Relaxed structures from a DFT study of these cases:
- a regular Si-Si bond with added Cl near the interface of nitrided SiO2 on Si(001)
- a regular Si-Si bond near the interface of nitrided SiO2 on Si(001)

They can include metastable forms and reference structures, such as a clean host or a free molecule. Learned potentials proposed many of the starting structures, and made any amorphous part.

A periodic cell (ClH5N9O79Si169, charge +2, net moment 1 μB), relaxed in r2SCAN:
263
Lattice="12.1738 0 0 0 12.1738 0 0.1774 0.0424 29.7856" pbc="T T T"
O 0.764 5.765 0.139
O 4.876 9.849 0.182
O 7.231 2.582 0.326
Si 10.707 11.732 0.331
Si 1.625 0.282 0.362
Si 4.054 5.388 0.538
Si 8.775 3.057 0.551
O 1.324 3.404 0.636
Si 10.788 7.887 0.597
Si 6.372 10.375 0.604
Si 5.791 1.911 0.655
Si 8.504 7.002 0.726
Si 3.426 9.279 0.719
Si 0.097 6.343 1.558
Si 9.81 1.27 1.746
Si 1.433 2.213 1.75
Si 10.953 9.883 1.818
Si 4.874 3.675 1.903
Si 8.627 4.97 1.896
Si 3.776 7.287 1.881
Si 7.366 8.651 1.91
Si 6.114 0.041 2.017
Si 2.432 10.938 1.976
Si 11.665 1.846 3.1
Si 10.581 5.442 3.088
Si 1.857 6.759 3.123
Si 8.044 0.619 3.213
Si 3.105 2.973 3.247
Si 6.757 4.322 3.195
Si 5.574 7.923 3.241
Si 9.18 9.289 3.25
Si 0.607 10.309 3.246
Si 4.254 11.638 3.304
Si 0.053 0.035 4.538
Si 7.396 2.478 4.54
Si 11.081 3.654 4.527
Si 2.453 4.888 4.49
Si 9.879 7.324 4.451
Si 6.17 6.107 4.603
Si 1.271 8.508 4.59
Si 4.917 9.757 4.581
Si 3.719 1.253 4.69
Si 8.593 11.033 4.668
Si 5.596 1.856 5.947
Si 9.233 3.077 5.886
Si 0.689 4.275 5.914
Si 4.294 5.489 5.879
Si 8.05 6.718 5.866
Si 11.623 7.918 5.922
Si 3.102 9.135 5.931
Si 6.74 10.384 5.946
Si 1.858 0.627 5.952
Si 10.448 11.614 5.961
Si 6.159 0.028 7.317
Si 9.827 1.27 7.29
Si 1.289 2.47 7.303
Si 4.937 3.686 7.274
Si 8.625 4.902 7.262
Si 0.074 6.098 7.282
Si 3.713 7.3 7.281
Si 7.4 8.531 7.252
Si 11.041 9.754 7.288
Si 2.497 10.968 7.283
Si 8.008 0.628 8.638
Si 6.775 4.3 8.612
Si 10.433 5.506 8.643
Si 5.565 7.913 8.608
Si 9.205 9.148 8.632
Si 0.697 10.348 8.644
Si 4.317 11.588 8.646
Si 11.642 1.869 8.657
Si 3.125 3.066 8.653
Si 1.897 6.693 8.654
Si 0.089 0.015 9.978
Si 3.712 1.236 10.013
Si 7.392 2.464 9.966
Si 11.053 3.7 10.01
Si 2.533 4.884 10.041
Si 6.162 6.108 9.999
Si 9.807 7.327 10.005
Si 1.299 8.526 10.006
Si 4.94 9.741 9.972
Si 8.604 10.968 9.995
Si 5.572 1.841 11.317
Si 9.213 3.095 11.324
Si 6.761 10.351 11.33
Si 10.451 11.571 11.327
Si 1.884 0.617 11.377
Si 0.702 4.267 11.393
Si 4.361 5.523 11.409
Si 7.981 6.698 11.363
Si 11.635 7.948 11.354
Si 3.133 9.115 11.358
Si 9.873 1.261 12.618
Si 5.023 3.658 12.695
Si 8.599 4.876 12.735
Si 0.099 6.134 12.694
Si 7.332 8.519 12.698
Si 11.026 9.77 12.732
Si 2.491 10.932 12.698
Si 6.145 12.18 12.671
Si 1.3 2.429 12.772
Si 3.748 7.356 12.809
Si 8.046 0.658 13.901
Si 3.216 3.039 14.024
Si 10.46 5.508 14.026
Si 9.152 9.143 14.019
Si 4.307 11.546 14.033
Si 11.598 1.818 14.117
Si 6.812 4.232 14.141
Si 1.87 6.725 14.117
Si 0.686 10.334 14.111
Si 5.59 7.961 14.194
Si 2.584 4.85 15.346
Si 8.457 11.02 15.287
Si 3.782 1.205 15.38
Si 7.459 2.333 15.421
Si 11.084 3.751 15.434
Si 9.782 7.306 15.356
Si 6.187 6.038 15.509
Si 4.961 9.863 15.546
Si 12.238 12.136 15.496
Si 1.232 8.524 15.555
H 10.908 9.575 16.599
Si 10.342 11.202 16.623
Si 1.882 0.896 16.732
Si 5.765 1.27 16.653
Si 0.937 3.897 16.669
Si 4.197 5.819 16.748
Si 7.939 6.977 16.736
Si 6.579 11.201 16.719
Si 9.321 2.965 16.756
Si 11.421 8.069 16.832
Si 3.201 8.887 16.814
O 3.72 7.355 17.03
O 7.281 8.503 17.023
O 1.45 2.419 17.193
Cl 10.72 1.663 17.694
O 0.759 4.895 17.939
H 5.579 1.821 18.02
O 2.269 12.142 18.027
O 8.677 3.579 18.145
O 4.233 5.166 18.244
N 9.931 11.051 18.287
N 3.008 9.491 18.445
O 0.389 10.399 18.439
N 7.16 10.804 18.368
Si 7.038 9.091 18.537
Si 1.937 10.775 18.84
Si 8.385 6.657 19.032
O 5.557 8.712 19.015
O 8.234 1.137 19.135
Si 8.467 11.67 19.075
Si 11.168 7.466 19.287
Si 11.206 10.494 19.33
O 8.112 8.252 19.438
Si 8.288 2.743 19.514
Si 0.84 5.214 19.521
O 7.145 5.771 19.548
Si 4.067 8.741 19.62
N 9.943 6.201 19.654
O 0.422 6.787 19.68
Si 3.796 5.599 19.757
O 6.817 3.224 20.025
O 3.683 7.203 19.951
O 2.329 4.978 20.086
O 11.866 4.328 20.239
N 10.969 8.967 20.154
O 1.945 11.014 20.433
O 11.297 11.7 20.412
Si 6.516 4.721 20.604
O 8.709 11.24 20.62
Si 10.357 4.782 20.679
O 4.924 4.956 20.721
N 9.364 3.3 20.77
O 4.051 9.635 20.973
Si 10.046 11.69 21.456
Si 2.914 10.574 21.658
Si 10.709 8.988 21.886
O 7.336 5.029 21.969
O 9.829 0.92 22.117
O 10.504 5.347 22.208
Si 9.28 2.417 22.308
O 9.408 8.152 22.327
O 3.464 11.945 22.303
O 10.424 10.493 22.446
O 12.019 8.472 22.677
O 2.166 9.691 22.769
O 7.811 2.25 23.011
O 5.837 0.49 23.101
O 10.339 3.044 23.335
Si 7.017 5.661 23.424
Si 10.981 4.509 23.52
O 5.423 5.51 23.486
Si 4.294 0.317 23.567
O 0.412 4.43 23.602
O 7.367 7.235 23.588
Si 0.965 9.11 23.662
Si 8.685 8.166 23.792
Si 6.976 1.236 23.985
O 2.874 5.252 24.028
O 3.847 1.775 24.155
O 8.361 9.671 24.322
O 7.944 0.108 24.57
O 7.775 4.797 24.566
O 1.462 7.92 24.633
O 0.396 10.293 24.59
Si 1.549 4.637 24.723
Si 4.35 5.43 24.66
O 4.124 11.395 24.748
H 9.572 7.529 24.757
O 10.363 5.082 24.893
O 10.296 11.445 25.093
O 6.181 1.966 25.238
Si 8.734 11.016 25.16
Si 4.621 2.46 25.436
O 4.638 4.08 25.51
O 4.516 6.784 25.527
O 1.86 3.288 25.554
Si 8.982 4.668 25.644
Si 11.674 10.933 25.756
O 1.048 5.643 25.863
O 5.35 9.388 25.89
Si 0.895 7.22 25.978
Si 4.342 10.645 26.145
O 9.078 3.166 26.247
O 11.5 7.477 26.228
Si 5.266 7.865 26.473
O 0.362 12.081 26.494
O 2.965 9.991 26.724
O 8.359 10.783 26.715
O 6.75 7.376 26.807
N 3.768 2.039 26.899
O 8.739 5.674 26.864
O 11.273 9.911 26.938
Si 2.292 2.937 27.075
O 1.704 7.742 27.264
O 9.221 8.224 27.297
Si 10.821 8.429 27.335
O 4.85 11.737 27.252
O 10.807 1.51 27.501
Si 8.157 7.026 27.496
Si 9.404 2.289 27.576
H 7.275 1.361 27.69
Si 2.866 8.725 27.741
Si 12.252 0.864 27.767
N 8.236 1.075 27.837
O 1.166 2.035 27.77
O 4.306 7.963 27.783
Si 4.21 0.84 28.04
O 2.354 4.258 28.041
Si 8.441 11.578 28.119
O 9.538 3.333 28.833
O 11.372 8.103 28.809
O 9.856 11.359 28.908
O 2.956 0.399 28.975
O 5.346 1.475 29.01
O 7.296 10.884 29.032
O 7.935 6.793 29.071
H 5.152 5.634 29.175
O 2.561 9.184 29.252
N 0.22 0.111 29.354
Si 2.11 4.702 29.595

A periodic cell (ClH5N9O79Si169, charge +3), relaxed in r2SCAN:
263
Lattice="12.1738 0 0 0 12.1738 0 0.1774 0.0424 29.7856" pbc="T T T"
O 0.762 5.757 0.143
O 4.876 9.848 0.19
O 7.234 2.574 0.339
Si 10.708 11.736 0.321
Si 1.627 0.275 0.352
Si 8.776 3.057 0.543
Si 4.053 5.388 0.528
Si 5.79 1.907 0.647
O 1.332 3.393 0.63
Si 10.79 7.89 0.59
Si 6.372 10.377 0.596
Si 8.504 7.004 0.717
Si 3.424 9.278 0.709
Si 0.099 6.345 1.556
Si 9.814 1.272 1.752
Si 1.435 2.212 1.751
Si 10.95 9.886 1.82
Si 4.876 3.68 1.904
Si 8.627 4.972 1.899
Si 3.775 7.283 1.884
Si 7.366 8.65 1.913
Si 6.113 0.04 2.024
Si 2.432 10.938 1.98
Si 11.668 1.845 3.1
Si 10.581 5.442 3.084
Si 1.855 6.762 3.123
Si 8.045 0.619 3.21
Si 3.111 2.973 3.246
Si 6.759 4.32 3.192
Si 5.573 7.923 3.237
Si 9.179 9.29 3.248
Si 0.604 10.313 3.244
Si 4.254 11.634 3.304
Si 0.053 0.037 4.547
Si 7.396 2.479 4.547
Si 11.083 3.656 4.53
Si 2.454 4.891 4.495
Si 9.879 7.322 4.456
Si 6.172 6.106 4.605
Si 1.271 8.509 4.593
Si 4.92 9.753 4.589
Si 3.717 1.255 4.695
Si 8.592 11.034 4.674
Si 5.597 1.852 5.949
Si 9.236 3.076 5.886
Si 0.691 4.275 5.916
Si 4.296 5.489 5.88
Si 8.049 6.716 5.868
Si 11.623 7.92 5.923
Si 3.101 9.135 5.933
Si 6.742 10.384 5.949
Si 1.859 0.627 5.955
Si 10.447 11.612 5.964
Si 6.159 0.027 7.324
Si 9.827 1.27 7.296
Si 1.29 2.471 7.31
Si 4.936 3.685 7.278
Si 8.626 4.9 7.267
Si 0.076 6.099 7.286
Si 3.714 7.299 7.286
Si 7.401 8.529 7.257
Si 11.04 9.753 7.296
Si 2.498 10.967 7.29
Si 8.009 0.628 8.642
Si 6.776 4.297 8.613
Si 10.434 5.507 8.645
Si 5.565 7.913 8.611
Si 9.206 9.146 8.636
Si 0.697 10.347 8.649
Si 11.643 1.868 8.661
Si 3.126 3.066 8.657
Si 1.898 6.692 8.657
Si 4.318 11.587 8.651
Si 0.09 0.015 9.984
Si 3.712 1.235 10.017
Si 7.392 2.463 9.971
Si 11.053 3.7 10.014
Si 2.534 4.884 10.045
Si 6.163 6.106 10.001
Si 9.808 7.326 10.01
Si 1.3 8.525 10.011
Si 4.94 9.74 9.977
Si 8.603 10.967 10
Si 5.572 1.841 11.321
Si 9.214 3.095 11.327
Si 6.76 10.35 11.333
Si 10.45 11.57 11.33
Si 1.886 0.617 11.38
Si 0.704 4.267 11.396
Si 4.362 5.523 11.412
Si 7.981 6.696 11.365
Si 11.635 7.947 11.358
Si 3.133 9.114 11.362
Si 9.873 1.26 12.621
Si 5.024 3.658 12.696
Si 8.599 4.876 12.737
Si 0.099 6.133 12.696
Si 7.332 8.518 12.7
Si 11.025 9.769 12.735
Si 2.491 10.931 12.7
Si 6.145 12.179 12.674
Si 1.299 2.429 12.773
Si 3.749 7.355 12.811
Si 8.045 0.657 13.904
Si 3.217 3.038 14.026
Si 10.46 5.509 14.03
Si 9.15 9.142 14.022
Si 4.307 11.545 14.034
Si 11.6 1.818 14.12
Si 6.812 4.232 14.143
Si 1.87 6.725 14.12
Si 0.686 10.334 14.113
Si 5.589 7.96 14.198
Si 2.584 4.849 15.343
Si 8.456 11.019 15.289
Si 3.784 1.204 15.381
Si 7.459 2.333 15.423
Si 11.084 3.75 15.435
Si 9.782 7.307 15.357
Si 6.188 6.039 15.508
Si 4.963 9.864 15.548
Si 12.237 12.135 15.498
Si 1.23 8.523 15.555
H 10.91 9.576 16.595
Si 10.342 11.2 16.627
Si 1.883 0.894 16.734
Si 5.766 1.272 16.655
Si 0.939 3.896 16.672
Si 7.938 6.979 16.741
Si 6.578 11.203 16.724
Si 9.323 2.963 16.76
Si 4.196 5.819 16.752
Si 11.421 8.069 16.837
Si 3.199 8.888 16.816
O 3.72 7.355 17.02
O 7.28 8.505 17.022
O 1.45 2.418 17.189
Cl 10.721 1.66 17.691
O 0.762 4.897 17.937
H 5.577 1.829 18.02
O 2.27 12.139 18.025
O 8.677 3.578 18.145
O 4.229 5.165 18.243
N 9.929 11.049 18.286
N 3.005 9.489 18.445
O 0.386 10.4 18.436
N 7.16 10.804 18.367
Si 7.036 9.091 18.538
Si 1.934 10.773 18.842
Si 8.382 6.657 19.037
O 5.553 8.713 19.009
O 8.234 1.137 19.13
Si 8.466 11.671 19.077
Si 11.165 7.465 19.293
Si 11.205 10.493 19.332
O 8.109 8.252 19.439
Si 8.286 2.742 19.516
Si 0.839 5.213 19.523
O 7.141 5.769 19.543
Si 4.065 8.74 19.622
N 9.941 6.201 19.653
O 0.421 6.786 19.679
Si 3.794 5.598 19.76
O 3.682 7.202 19.948
O 6.815 3.222 20.023
O 2.327 4.976 20.087
O 11.863 4.325 20.233
N 10.968 8.967 20.155
O 1.941 11.012 20.433
O 11.295 11.702 20.411
Si 6.514 4.72 20.603
O 8.709 11.241 20.621
Si 10.355 4.78 20.678
O 4.923 4.954 20.721
N 9.364 3.298 20.769
O 4.049 9.636 20.972
Si 10.046 11.691 21.458
Si 2.913 10.576 21.658
Si 10.71 8.988 21.888
O 7.336 5.031 21.966
O 9.827 0.92 22.12
O 10.505 5.348 22.204
Si 9.279 2.418 22.309
O 9.408 8.151 22.328
O 3.464 11.947 22.3
O 10.425 10.493 22.447
O 12.02 8.47 22.676
O 2.166 9.694 22.772
O 7.811 2.253 23.011
O 5.837 0.492 23.1
O 10.337 3.046 23.335
Si 7.015 5.662 23.42
Si 10.981 4.511 23.516
O 5.422 5.507 23.485
Si 4.293 0.321 23.562
O 0.413 4.431 23.597
O 7.363 7.237 23.586
Si 0.967 9.108 23.66
Si 8.681 8.167 23.79
Si 6.976 1.238 23.983
O 2.873 5.252 24.029
O 3.848 1.779 24.151
O 8.357 9.672 24.319
O 7.943 0.112 24.574
O 7.774 4.801 24.564
O 1.465 7.918 24.631
O 0.394 10.286 24.594
Si 1.547 4.636 24.719
Si 4.349 5.43 24.659
O 4.121 11.402 24.747
H 9.565 7.532 24.76
O 10.365 5.088 24.889
O 10.294 11.444 25.095
O 6.182 1.967 25.239
Si 8.731 11.016 25.155
Si 4.623 2.462 25.431
O 4.636 4.082 25.514
O 4.517 6.784 25.528
O 1.855 3.286 25.551
Si 8.984 4.673 25.636
Si 11.672 10.932 25.754
O 1.046 5.64 25.863
O 5.349 9.389 25.885
Si 0.897 7.218 25.974
Si 4.341 10.645 26.138
O 9.082 3.171 26.242
O 11.502 7.481 26.227
Si 5.267 7.867 26.469
O 0.362 12.081 26.491
O 2.964 9.993 26.722
O 8.355 10.78 26.712
O 6.752 7.381 26.809
N 3.768 2.038 26.895
O 8.742 5.675 26.863
O 11.272 9.918 26.945
Si 2.293 2.936 27.068
O 1.707 7.737 27.263
O 9.225 8.225 27.309
Si 10.824 8.432 27.332
O 4.852 11.733 27.252
O 10.81 1.515 27.51
Si 8.158 7.026 27.491
H 7.282 1.354 27.607
Si 9.405 2.293 27.565
Si 2.866 8.724 27.732
Si 12.255 0.866 27.758
N 8.234 1.08 27.823
O 1.173 2.033 27.774
O 4.309 7.968 27.783
Si 4.21 0.838 28.03
O 2.354 4.258 28.037
Si 8.438 11.583 28.108
O 9.534 3.334 28.829
O 11.38 8.106 28.809
O 9.849 11.371 28.91
O 2.96 0.394 28.975
O 5.342 1.474 29.01
O 7.296 10.89 29.031
O 7.933 6.788 29.069
H 5.159 5.637 29.174
O 2.56 9.184 29.247
N 0.222 0.111 29.353
Si 2.109 4.697 29.587

A periodic cell (ClH5N9O79Si169, net moment 1 μB), relaxed in r2SCAN:
263
Lattice="12.1738 0 0 0 12.1738 0 0.1774 0.0424 29.7856" pbc="T T T"
O 0.75 5.772 0.128
O 4.862 9.847 0.167
O 7.214 2.596 0.303
Si 10.696 11.722 0.337
Si 1.612 0.288 0.369
Si 4.039 5.386 0.546
Si 8.763 3.051 0.557
O 1.296 3.413 0.636
Si 10.771 7.884 0.597
Si 6.36 10.365 0.608
Si 5.781 1.913 0.659
Si 8.491 6.997 0.729
Si 3.417 9.277 0.724
Si 0.08 6.342 1.555
Si 9.794 1.262 1.733
Si 1.416 2.212 1.743
Si 10.945 9.877 1.812
Si 4.859 3.666 1.896
Si 8.617 4.966 1.886
Si 3.763 7.29 1.874
Si 7.353 8.646 1.903
Si 6.106 0.038 1.998
Si 2.42 10.936 1.965
Si 11.648 1.844 3.096
Si 10.567 5.441 3.088
Si 1.845 6.757 3.12
Si 8.03 0.617 3.213
Si 3.085 2.973 3.244
Si 6.742 4.324 3.193
Si 5.563 7.918 3.241
Si 9.169 9.286 3.247
Si 0.598 10.304 3.246
Si 4.244 11.641 3.295
Si 9.867 7.328 4.444
Si 0.041 0.03 4.526
Si 7.385 2.476 4.527
Si 11.065 3.65 4.519
Si 2.438 4.885 4.481
Si 6.157 6.106 4.597
Si 1.259 8.508 4.583
Si 4.904 9.761 4.566
Si 3.707 1.248 4.679
Si 8.582 11.031 4.659
Si 1.845 0.628 5.945
Si 5.581 1.859 5.939
Si 9.216 3.078 5.883
Si 0.673 4.277 5.91
Si 4.278 5.49 5.876
Si 8.037 6.722 5.864
Si 11.612 7.919 5.919
Si 3.093 9.138 5.924
Si 6.726 10.382 5.938
Si 10.436 11.616 5.956
Si 7.387 8.536 7.247
Si 6.145 0.028 7.305
Si 9.813 1.27 7.283
Si 1.272 2.471 7.292
Si 4.923 3.686 7.264
Si 8.613 4.906 7.254
Si 0.061 6.1 7.275
Si 3.701 7.305 7.271
Si 11.031 9.758 7.282
Si 2.484 10.969 7.276
Si 7.993 0.627 8.633
Si 3.108 3.069 8.645
Si 6.76 4.303 8.602
Si 10.42 5.513 8.639
Si 1.886 6.702 8.648
Si 5.55 7.918 8.604
Si 9.194 9.154 8.63
Si 0.684 10.354 8.644
Si 4.304 11.592 8.642
Si 11.627 1.873 8.653
Si 0.074 0.022 9.979
Si 3.69 1.241 10.006
Si 7.375 2.467 9.954
Si 11.041 3.707 10.003
Si 2.523 4.893 10.03
Si 6.15 6.11 9.989
Si 9.798 7.333 10.004
Si 1.284 8.531 10.006
Si 4.927 9.746 9.97
Si 8.595 10.974 9.997
Si 5.551 1.849 11.305
Si 9.198 3.097 11.312
Si 6.752 10.349 11.33
Si 10.44 11.58 11.336
Si 1.867 0.623 11.382
Si 0.693 4.286 11.383
Si 4.353 5.527 11.404
Si 7.966 6.698 11.354
Si 11.621 7.961 11.363
Si 3.118 9.126 11.359
Si 9.862 1.281 12.621
Si 5.013 3.662 12.697
Si 8.588 4.875 12.723
Si 0.085 6.142 12.701
Si 7.33 8.512 12.699
Si 11.011 9.781 12.748
Si 2.459 10.931 12.709
Si 6.127 12.19 12.652
Si 1.287 2.454 12.761
Si 3.736 7.359 12.801
Si 8.017 0.677 13.882
Si 3.2 3.055 14.025
Si 10.431 5.529 14.025
Si 9.132 9.156 14.031
Si 4.295 11.55 14.016
Si 11.592 1.87 14.113
Si 6.809 4.232 14.143
Si 1.858 6.754 14.119
Si 0.657 10.363 14.146
Si 5.58 7.959 14.188
Si 2.564 4.873 15.349
Si 8.441 11.051 15.251
Si 3.772 1.207 15.365
Si 7.471 2.336 15.429
Si 9.795 7.323 15.374
Si 12.183 0.027 15.49
Si 11.081 3.793 15.45
Si 6.18 6.037 15.512
Si 4.946 9.865 15.533
Si 1.188 8.521 15.586
H 10.882 9.683 16.369
Si 10.356 11.099 16.544
Si 5.758 1.269 16.635
Si 1.862 0.897 16.701
Si 0.937 3.909 16.691
Si 7.944 6.972 16.728
Si 6.575 11.2 16.692
Si 9.346 2.963 16.778
Si 4.186 5.822 16.751
Si 3.184 8.884 16.798
Si 11.522 7.699 16.862
O 3.731 7.363 17.042
O 7.264 8.489 17.018
O 1.476 2.427 17.176
Cl 10.767 1.761 17.798
H 5.561 1.812 18.006
O 0.81 4.831 18.018
O 2.257 12.14 17.998
O 8.64 3.59 18.14
N 9.931 11.06 18.239
O 4.204 5.166 18.252
N 7.159 10.802 18.343
N 3.009 9.495 18.436
O 0.39 10.381 18.408
Si 7.04 9.09 18.525
Si 1.925 10.774 18.812
Si 8.39 6.65 19.023
O 5.561 8.719 19.029
Si 8.482 11.667 19.023
O 8.221 1.135 19.114
Si 11.19 7.417 19.259
Si 11.189 10.464 19.269
O 8.108 8.245 19.43
Si 8.276 2.736 19.5
Si 0.85 5.183 19.586
O 7.144 5.771 19.551
Si 4.063 8.744 19.607
N 9.937 6.174 19.663
Si 3.791 5.601 19.77
O 0.423 6.749 19.764
O 6.808 3.216 20.029
O 3.68 7.207 19.954
N 10.969 8.938 20.115
O 2.343 4.97 20.16
O 11.867 4.303 20.303
O 1.941 11.027 20.408
O 11.299 11.66 20.375
Si 6.518 4.718 20.597
O 8.706 11.238 20.579
Si 10.344 4.77 20.688
O 4.93 4.962 20.727
N 9.353 3.284 20.767
O 4.038 9.636 20.967
Si 10.047 11.668 21.409
Si 2.894 10.575 21.634
Si 10.701 8.97 21.837
O 7.334 5.015 21.97
O 9.84 0.896 22.091
O 10.465 5.329 22.228
Si 9.284 2.389 22.289
O 9.396 8.141 22.296
O 3.442 11.94 22.302
O 10.409 10.472 22.41
O 11.997 8.459 22.662
O 2.138 9.692 22.744
O 7.818 2.219 23.004
O 5.82 0.484 23.088
O 10.34 3.011 23.328
Si 7.019 5.647 23.422
Si 10.963 4.483 23.522
O 5.422 5.514 23.485
Si 4.279 0.308 23.559
O 0.398 4.424 23.603
O 7.384 7.216 23.599
Si 0.941 9.108 23.638
Si 8.704 8.151 23.772
Si 6.966 1.219 23.975
O 2.869 5.242 24.013
O 3.832 1.765 24.151
O 8.371 9.648 24.321
O 7.914 0.077 24.566
O 7.762 4.771 24.565
O 1.442 7.926 24.619
O 0.378 10.295 24.568
Si 1.543 4.634 24.714
Si 4.343 5.426 24.651
H 9.611 7.516 24.721
O 4.119 11.386 24.742
O 10.352 5.04 24.906
O 10.285 11.449 25.077
O 6.169 1.958 25.222
Si 8.728 11 25.155
Si 4.61 2.452 25.431
O 1.856 3.289 25.549
O 4.632 4.073 25.497
O 4.497 6.781 25.519
Si 8.963 4.639 25.65
Si 11.66 10.929 25.74
O 1.057 5.647 25.853
O 5.341 9.383 25.89
Si 0.887 7.223 25.968
Si 4.335 10.642 26.145
O 11.491 7.457 26.226
O 9.048 3.14 26.256
Si 5.252 7.858 26.47
O 0.351 12.066 26.49
O 2.958 9.989 26.721
O 8.364 10.771 26.711
O 6.734 7.358 26.798
N 3.758 2.036 26.893
O 8.717 5.654 26.862
O 11.252 9.894 26.906
Si 2.279 2.933 27.074
O 4.838 11.739 27.245
O 1.694 7.749 27.252
O 9.206 8.204 27.267
Si 10.804 8.416 27.325
O 10.789 1.487 27.482
Si 8.141 7.012 27.492
Si 9.388 2.268 27.587
O 1.145 2.029 27.749
Si 2.856 8.725 27.743
Si 12.237 0.849 27.768
H 7.259 1.349 27.793
O 4.292 7.955 27.776
N 8.225 1.052 27.858
Si 4.201 0.841 28.043
O 2.338 4.251 28.042
Si 8.438 11.553 28.126
O 9.534 3.318 28.833
O 11.347 8.103 28.8
O 9.857 11.329 28.903
O 2.942 0.408 28.97
O 5.343 1.477 29.001
O 7.288 10.853 29.024
O 7.924 6.795 29.065
H 5.125 5.627 29.172
O 2.55 9.182 29.249
N 0.208 0.107 29.347
Si 2.096 4.704 29.599
